{"compound": "elementary step SiBr2Cl* + * → SiBr2* + Cl* on tetragonal WSi2(112) with Si termination", "method": "r²SCAN+rVV10//rev-vdW-DF2", "remark": "not checked against measurements", "ΔE of reaction with adsorbates at infinite separation [eV]": -0.52}
{"compound": "orthorhombic MoP2", "space_group": "Cmc2_1", "system": "r²SCAN meta-GGA geometry, axes labelled b, c, a from longest to shortest", "method": "r²SCAN with spin–orbit coupling + Boltzmann transport with a constant mean free path", "remark": "the same calculation in r2SCAN missed its lab check; a component's sign depends on the scattering that is assumed; so anisotropic that a polycrystal's value can lie far from the mean", "initial slope dρ_H/dB of the ordinary Hall resistivity for B ∥ a at 295 K (negative if electron-like) [×10⁻¹⁰ m³/C]": -14.0, "low-field ordinary Hall constant at 295 K for a field applied along the b direction (positive if hole-like) [×10⁻¹⁰ m³/C]": 7.48, "normal Hall coefficient at 295 K in a weak magnetic field parallel to c (negative for n-type conduction) [×10⁻¹⁰ m³/C]": -20.5, "low-field ordinary Hall constant at 295 K, averaged over field directions (positive if hole-like) [×10⁻¹⁰ m³/C]": -8.98}
{"compound": "amorphous ZrO2", "system": "one H2O molecule, at one cell's lowest site, centred 1.54 Å from the nearest atom of the undisturbed glass, closest contact H to O 1.49 Å, at rest", "method": "r²SCAN+rVV10", "remark": "a learned potential made the glass; bonds of the glass change; for the intact gas, which may also react with the glass", "total Bader charge of the molecule [e]": -0.03, "length of the molecule's longest bond [Å]": 1.029, "max. glass-atom displacement [Å]": 0.97, "deformation energy of the glass [eV]": 1.07}
{"compound": "MeSH adsorbed on bare RuAl(110)", "system": "molecular adsorbate, areal density 1.00 nm⁻²", "method": "RPBE", "remark": "at best metastable, as a reacted form is lower in r2SCAN+rVV10", "d_min(S_ads-Ru_surf) [Å]": 2.35}
{"compound": "pristine Ru(0001)", "system": "ordered monolayer of the carboxylic acid C7H6O2 (R-COOH → RCOO* + ½ H2, R = phenyl)", "method": "rev-vdW-DF2", "remark": "this kind of calculation missed its lab check", "most favourable monolayer density in terms of energy per molecule (of 3.17, 3.97 and 4.54) [molecules/nm²]": 3.97}
{"compound": "baddeleyite-type HfO2", "system": "vacancy-assisted diffusion of substitutional sulfur on oxygen sites, path: the lowest for long-range travel within one plane, charge +2", "method": "DFT-PBEsol", "remark": "a rival form or path lies close; not checked against measurements", "activation volume for migration (positive when the barrier increases with pressure) [Å3]": 2.4, "biaxial strain sensitivity of the activation energy for migration, (001) plane, tension positive [meV/%]": -5, "strain derivative of the migration barrier for uniaxial stress along [100] (tensile strain positive) [meV/%]": 51}
{"compound": "HfO2 in the polar orthorhombic Pca2_1 structure with Y replacing 6.25% and Si replacing 3.12% of the cations, charge-balanced by vacancies on 1.56% of the O sites", "system": "no applied stress, Hf29Y2SiO63 quasirandom supercell (one configuration), homogeneous reversal via polar-spacer layer interchange", "method": "HSE06 on r²SCAN+rVV10 geometries", "remark": "not checked against measurements; includes an atom's hop to another site; may be too low, as this method's own top may lie elsewhere; another path to the same state is lower", "polarization reversal barrier [meV per formula unit]": 51.8}
{"compound": "wurtzite GaN", "space_group": "P63mc", "system": "averaged over directions", "method": "PBEsol (partly with r²SCAN force constants) + Boltzmann transport (3- and 4-phonon scattering)", "remark": "only informally compared with measurements", "isotopically pure lattice thermal conductivity at 300 K [W m⁻¹ K⁻¹]": 302}
{"compound": "*HCOOH → *CHOH + *O on Ir(111) predosed with fluorine to 11.6 atoms nm⁻²", "system": "slab area 1.03 × 10⁻¹⁴ cm² per cell", "method": "harmonic transition-state theory on rev-vdW-DF2", "remark": "this method missed its lab check on clean surfaces' barriers; any barrier to entering the layer is left out", "log₁₀ of the reaction probability per gas-surface collision at 300 °C, without blocking by the layer": -5.7}
{"compound": "underdense amorphous InGaZnO4 of density 4.75 g/cm³", "system": "Ga atom (bonded to 4 O; 3.83 Å from the defect) at interstitial H (charge -1; as a hydroxyl; nearest metals Ga at 2.4 Å, In at 2.5 Å, Zn at 2.7 Å, In at 2.9 Å and In at 3.0 Å)", "method": "DFT-r2SCAN", "remark": "not checked against measurements; a learned potential made the glass; metals trap two of the electrons, and in HSE06 such forms are almost never as stable as charge +1; without the cell's charged background, about 0.2 eV higher per unit of positive charge; with the core hole its sign may differ", "ΔEB(Ga 1s, initial state) with respect to the pristine-film Ga average [eV]": -0.11, "initial-state contribution to the Ga 1s binding energy shift, referenced to the same atom with no defect present [eV]": 0.06}
{"compound": "CO/SiO2 (single molecule on a pristine free-standing hexagonal bilayer)", "method": "transition-state theory on RPBE-D3(0) on r²SCAN+rVV10 geometries", "remark": "not checked against measurements; rough, by a factor of ten or more; no tunnelling", "log₁₀ of the per-pore translocation rate in s⁻¹ from gas at 25 °C and 1 bar": -12.2, "log₁₀ of the per-pore translocation rate in s⁻¹ from gas at 400 °C and 1 bar": -2.7}
{"compound": "dimer-reconstructed Si(100)-(2×1) surface with each dimer atom capped by one H", "system": "etch step (*Si)2(*SiH)SiF + HF(g) + NH3(g) → (*Si)(*SiH)SiF2 + *SiH + NH3(g) (HF breaking the Si-Si back bond, with NH3 as the proton's relay), periodic surface cell, 1.18 nm² in area", "method": "transition-state theory on ωB97M-V//r²SCAN+rVV10 with a CCSD(T) cluster correction", "remark": "r2SCAN+rVV10 missed its lab check on barriers", "log10 k (k in s⁻¹) at 25 °C, starting from the adsorbed state": -2.9, "log10 k (k in s⁻¹) at 250 °C, starting from the adsorbed state": 3.7, "log10 k (k in s⁻¹) at 600 °C, starting from the adsorbed state": 7.2}
{"compound": "reaction RhH(PF3)4(g) + AlH3(N(CH3)3)(g) → RhAl(s) + N(CH3)3(g) + 4 PF3(g) + 2 H2(g)", "method": "ωB97M(2) with measured sublimation enthalpies and rev-vdW-DF2's formation energy of the solid", "remark": "the same calculation in ωB97M-V missed its lab check", "enthalpy change of the reaction at 298 K [eV]": 0.16}
{"compound": "gas-phase dissociative ionization e⁻ + SnH3(OiPr) → SnH3 + OiPr⁺ (rearranged) + 2 e⁻", "method": "B2GP-PLYP-D3(BJ)//ωB97X-D3(BJ)", "remark": "not checked against measurements", "minimum energy thermochemically required for the reaction at 0 K [eV]": 8.99}
{"compound": "Br loss from TaClBr⁺ to give TaCl⁺ in the gas phase", "method": "ωB97M-V//ωB97X-D3(BJ)", "remark": "not checked against measurements", "ΔE of dissociation at 0 K [eV]": 4.12}
{"compound": "amorphous Si3N4 surface with 4.3 NH2 nm⁻² and 4.3 NH nm⁻²", "system": "TaCl5 adsorbed, cell footprint 1.16 nm², gas pressure set to 10 Pa", "method": "transition-state theory on rev-vdW-DF2//r²SCAN+rVV10", "remark": "not checked against measurements; includes a surface proton's move; one patch of a glass that a learned potential made; the slab has a lower form", "common logarithm of the fraction of sites occupied by the intact molecule at equilibrium at 250 °C, disregarding reactions": 0.0}
{"compound": "tetragonal ZrAl3(112)", "space_group": "I4/mmm", "system": "outer planes as cut: AlZr/Al2/AlZr/Al2 at depths of 0.0/0.7/1.3/2.0 Å, axes: 4.0 × 4.0 × 17.3 Å", "method": "r²SCAN+rVV10//rev-vdW-DF2", "remark": "not checked against measurements", "WF [eV]": 4.1, "measured": "ZrAl3 (phase not stated): work function = 3.31 eV (1400 K, approximate)"}
{"compound": "one Ar atom on free-standing graphene with a ten-atom hole (two fused rings) whose 8 rim atoms each carry one H", "system": "at the saddle point for passage through the sheet", "method": "r²SCAN+rVV10", "out-of-plane distance from the sheet's midplane [Å]": 0.00, "lateral offset from the center of the defect [Å]": 0.00, "net Bader charge of argon [e]": 0.00, "smallest separation between the guest argon and any hydrogen atom of the host sheet [Å]": 2.50, "smallest separation between the guest argon and any carbon atom of the host sheet [Å]": 3.29, "pore expansion (mean in-plane displacement of the nearest atoms away from the guest) [Å]": 0.09}
{"compound": "aqueous conversion of [Si(C3H3O4)(OH)3] (tetrahedral, singlet, ligand bound by 1 carboxyl O, protonated at carboxyl O) to [Si(C3H2O4)(OH)2] (tetrahedral, singlet, ligand bound by 2 carboxyl O)", "system": "balanced by liquid water; ligand, in any protonation state: malonate", "method": "r²SCAN-D4/SMD//B3LYP-D4 with no outer waters", "remark": "not checked against measurements", "standard-state Gibbs free energy change (25 °C) [kJ/mol]": 13.7}
{"compound": "gaseous Al2C12H38N4, the dimer of Al(tmeda)H3", "system": "from the crystal with space group P21/c, 4 formula units per primitive cell", "method": "rev-vdW-DF2", "molecular dipole moment [D]": 5.80, "smallest harmonic vibrational wavenumber ν̃_min [1/cm]": 15}
{"compound": "vapor-phase SiCl2 insertion into a bond of TaCl5 producing Ta(SiCl3)Cl4", "method": "collision theory for hard spheres 5 Å across", "remark": "not checked against measurements; no saddle was found, and the real rate may be far lower; may be far slower at low pressure", "log10 k∞ at 100 °C (upper limit, k∞ in cm³ molecule⁻¹ s⁻¹)": -9.6, "log10 k∞ at 200 °C (upper limit, k∞ in cm³ molecule⁻¹ s⁻¹)": -9.5, "log10 k∞ at 300 °C (upper limit, k∞ in cm³ molecule⁻¹ s⁻¹)": -9.5, "log10 k∞ at 400 °C (upper limit, k∞ in cm³ molecule⁻¹ s⁻¹)": -9.5}
{"compound": "bare Mo(110) surface", "system": "methanethiol adsorbed, 1.12 nm² of surface per supercell", "method": "transition-state theory on rev-vdW-DF2//r²SCAN+rVV10", "remark": "this method missed its lab check on desorption", "Arrhenius activation energy Ea,des for desorption of the intact molecule, T = 250 °C [eV]": 1.53, "log10 k_des (k_des in s⁻¹) for desorption of the intact molecule at 150 °C": -1.1, "log10 k_des (k_des in s⁻¹) for desorption of the intact molecule at 250 °C": 2.4, "log10 k_des (k_des in s⁻¹) for desorption of the intact molecule at 350 °C": 4.8, "log10 k_des (k_des in s⁻¹) for desorption of the intact molecule at 450 °C": 6.4}
{"compound": "gaseous P(NH2)2", "system": "name: diamidophosphorus", "method": "ωB97X-D3(BJ)", "zero point energy (ZPE) [eV]": 1.438, "harmonic frequency of the softest vibrational mode [1/cm]": 230, "highest harmonic vibrational frequency [1/cm]": 3673}
{"compound": "gas-phase reaction e + C2HF → C2F + H⁺ + 2e", "system": "parent molecule: fluoroacetylene", "method": "ωB97M-V//ωB97X-D3(BJ)", "minimum energy thermochemically required for the reaction at 0 K [eV]": 19.11}
{"compound": "dissociation of adsorbed SiClF into SiCl* and F* on Si-terminated TaSi2(10-12)", "method": "r²SCAN+rVV10//rev-vdW-DF2", "remark": "the same calculation in rev-vdW-DF2 missed its lab check; the surface itself rearranges", "barrier height from the adsorbed reactant to the transition state [eV]": 0.41}
{"compound": "Zr in place of one Si atom in the top plane of the Si-terminated CoSi2(111) surface", "method": "r²SCAN+rVV10 on rescaled rev-vdW-DF2 geometries", "remark": "the same calculation in rev-vdW-DF2 missed its lab check on pure metals; the thin clean slab is slightly more stable with its upper planes slid", "E_f(Zr_Si) with respect to solid Zr and Si [eV]": -0.06, "segregation energy ΔE_seg referenced to a like site 6.1 Å beneath the surface (negative values favour this site) [eV]": -0.81}
{"compound": "gas-phase dissociative ionization e⁻ + TiCl(NMe2)2 → Ti(NMe2)2 + Cl⁺ + 2 e⁻", "method": "PBE0-D3(BJ)//ωB97X-D3(BJ)", "remark": "not checked against measurements", "minimum energy thermochemically required for the reaction at 0 K [eV]": 18.03}
{"compound": "clean Si0.5Ge0.5(001) surface with (2×1) periodicity", "system": "reaction Si2H6(g) → Si2H5* + H* (dissociative adsorption) at the two atoms of one dimer (bare Si and bare Si), slab model with a 2.46 nm² lateral cell", "method": "r²SCAN+rVV10", "remark": "one random arrangement of the alloy", "R(Si-Si) in the transition-state geometry, new bond [Å]": 2.79, "TS distance between the H and Si atoms that become bonded [Å]": 1.60, "TS bond length of the Si–H bond that is cleaved [Å]": 1.73, "lower bound on ν‡ (imaginary mode, absolute value) [1/cm]": 137}
{"compound": "amorphous TiO2 with 4.1 OH per nm²", "system": "tricarbonyl(trimethylenemethane)ruthenium adsorbed on a full inhibitor layer of pyridine (bound by pyridine + H* → C5H6N*; 1.4 per nm²), less one molecule per cell,, 1.46 nm² cell", "method": "r²SCAN+rVV10", "remark": "one patch of a glass that a learned potential made", "shortest distance from the molecule's O to the surface's Ti [Å]": 2.93, "elevation of the precursor's Ru above the highest non-hydrogen atom of the undisturbed layer [Å]": 2.3, "net charge of the adsorbed molecule by Bader charge analysis [e]": 0.00}
{"compound": "amorphous In-Ga-Zn oxide (In:Ga:Zn = 1:1:2)", "system": "O atom (neighbours Ga at 1.84 Å (which has 4 O), Ga at 1.88 Å (4 O), Zn at 2.06 Å (4 O), Zn at 2.44 Å (4 O)), defect-free, quenched sample 5", "method": "DFT-r2SCAN", "remark": "not checked against measurements; a learned potential made the glass", "ΔEB(O 1s, initial state) with respect to the pristine-film O average [eV]": 0.71}
{"compound": "arsenic-doped germanium (Fd-3m) with a substitutional dopant concentration of 3.4×10²⁰ cm⁻³ (0.781 at.%)", "system": "periodic dopants in the neutral charge state, undoped r2SCAN lattice vectors, spin-orbit effects omitted, bottom of the conduction band taken at L", "method": "LAK on r²SCAN geometries", "remark": "the same calculation in HSE06 missed its lab check; the Fermi level is uncertain; the sampled k-points may miss some valleys", "Fermi level with the valence band maximum set to zero [eV]": 1.003, "upward shift of the absorption onset energy [eV]": 0.238}
{"compound": "amorphous In-Ga-Zn oxide (In:Ga:Zn = 1:4:1)", "system": "Ga atom (bonded to 4 O; 3.26 Å from the defect) at an O vacancy holding one H (charge +1; as H on metal; the missing O was bonded to 3 Ga; nearest metals Ga at 1.8 Å, Ga at 2.0 Å, Ga at 2.1 Å, Ga at 2.8 Å and Ga at 3.4 Å)", "method": "DFT-r2SCAN", "remark": "such values missed their lab check; a learned potential made the glass", "gallium-71 quadrupolar coupling C_Q [MHz]": -13.5, "EFG asymmetry parameter η": 0.24}